hafnium titanium tantalum nitride HfTiTaN3 (#156), (11-20) facet, 4.6 Å film
functional: DFT (r2SCAN)
near-Fermi-level density of states (DOS, window half-width ≈ 0.2 eV): 0.530 states/eV per atom

pyrite-type PtSb2 (Pa-3), (001) surface, 9.8 Å film
functional: DFT (PBE)
near-Fermi-level density of states (DOS, window half-width ≈ 0.2 eV): 0.369 states/eV per atom

ScNbGa2 intermetallic, (110)-cut slab, about 8 Å thick, with Ta for the outermost Nb
functional: DFT (r2SCAN)
near-Fermi-level density of states (DOS, window half-width ≈ 0.2 eV): 0.613 states/eV per atom

nickel phosphorus trisulfide (#12), ultrathin sheet, 2 layers
functional: PBE+D3(BJ)
remark: not the ground state
near-Fermi-level density of states (DOS, window half-width ≈ 0.2 eV): 0.246 states/eV per atom
spin polarisation in the vicinity of the Fermi level: -3.22 %
maximum local spin moment: 1.233 μ_B

PdPTe(010) (#8), 3.6 Å film
functional: DFT (PBEsol)
near-Fermi-level density of states (DOS, window half-width ≈ 0.2 eV): 0.409 states/eV per atom

CoNi2Si6 (P-3m1), (10-10) surface, 9.9 Å film
functional: revPBE
remark: doubtful
near-Fermi-level density of states (DOS, window half-width ≈ 0.2 eV): 0.333 states/eV per atom

tetragonal YBa2Cu3O6(101) (#123), 11.1 Å film
functional: PW91
near-Fermi-level density of states (DOS, window half-width ≈ 0.2 eV): 0.430 states/eV per atom

AuCu intermetallic (#187)
functional: DFT (PBEsol)
near-Fermi-level density of states (DOS, window half-width ≈ 0.2 eV): 0.309 states/eV per atom
mean carrier speed at the Fermi energy: 11.02 10⁵ m/s

Ru (Fm-3m)
functional: WC
near-Fermi-level density of states (DOS, window half-width ≈ 0.2 eV): 1.106 states/eV per atom
mean carrier speed at the Fermi energy: 6.662 10⁵ m/s

NiCu2 intermetallic (#71), (100) facet, 5.0 Å film
functional: DFT (PBEsol)
remark: doubtful
near-Fermi-level density of states (DOS, window half-width ≈ 0.2 eV): 0.761 states/eV per atom

ZrSi2-type hafnium disilicide(110), 3.6 Å film
functional: PW91
remark: doubtful
near-Fermi-level density of states (DOS, window half-width ≈ 0.2 eV): 0.627 states/eV per atom

cobalt gallium arsenide Co2GaAs, (001)-cut slab, about 9 Å thick (on the ordered crystal's own axes), with Fe for the outermost Co
functional: DFT (PBE)
near-Fermi-level density of states (DOS, window half-width ≈ 0.2 eV): 0.812 states/eV per atom
spin polarisation in the vicinity of the Fermi level: -36.66 %
maximum local spin moment: 2.338 μ_B

molybdenum diphosphide(010) (#36), 16.7 Å film
functional: vdW-DF2
near-Fermi-level density of states (DOS, window half-width ≈ 0.2 eV): 0.244 states/eV per atom

Pt2SSeTe2 (P3m1), sheet, 3 layers
functional: PBE+D3(BJ)
near-Fermi-level density of states (DOS, window half-width ≈ 0.2 eV): 0.304 states/eV per atom

zirconium ruthenium tungsten silicide Zr3RuW2Si3 (#38), (010) facet, 12.2 Å film
functional: DFT (PBE)
near-Fermi-level density of states (DOS, window half-width ≈ 0.2 eV): 0.770 states/eV per atom

diniobium carbide (#164)
functional: revPBE
near-Fermi-level density of states (DOS, window half-width ≈ 0.2 eV): 0.455 states/eV per atom
mean carrier speed at the Fermi energy: 3.006 10⁵ m/s

fluorite-type cobalt disilicide (#225)
functional: DFT (PBE)
near-Fermi-level density of states (DOS, window half-width ≈ 0.2 eV): 0.337 states/eV per atom
mean carrier speed at the Fermi energy: 7.596 10⁵ m/s

VSe2 (P-3m1), sheet, 5 layers
functional: r2SCAN+rVV10
near-Fermi-level density of states (DOS, window half-width ≈ 0.2 eV): 0.775 states/eV per atom

NiFe intermetallic, (110)-cut slab, about 10 Å thick
functional: WC
near-Fermi-level density of states (DOS, window half-width ≈ 0.2 eV): 0.814 states/eV per atom
maximum local spin moment: 2.984 μ_B

TaMo, (100) film, about 10 Å thick, with Ti for the outermost Ta
functional: DFT (PBE)
near-Fermi-level density of states (DOS, window half-width ≈ 0.2 eV): 1.240 states/eV per atom

titanium monosilicide, (010)-cut slab, about 8 Å thick
functional: LDA+SOC
near-Fermi-level density of states (DOS, window half-width ≈ 0.2 eV): 0.893 states/eV per atom

Ni3Sn (P63/mmc), (0001) surface, 8.4 Å film
functional: RPBE
remark: doubtful
near-Fermi-level density of states (DOS, window half-width ≈ 0.2 eV): 0.914 states/eV per atom

Ni3Ga4 intermetallic (#12), (001) facet, 9.3 Å film
functional: DFT (PBE)
near-Fermi-level density of states (DOS, window half-width ≈ 0.2 eV): 0.543 states/eV per atom

molybdenum carbide Mo6C5 (#12), (110) facet, 8.9 Å film
functional: DFT (PBE)
near-Fermi-level density of states (DOS, window half-width ≈ 0.2 eV): 0.478 states/eV per atom